At the DFT-LDA level, TiZr$_2$Se$_3$H$_3$I$_3$ (Cm) shows an orientationally averaged effective hole mass (harmonic average) of 0.945 m_0.
At the mBEEF level, ScTiIr2 (Cmmm) shows a cell volume per atom of 15.5 A^3/atom.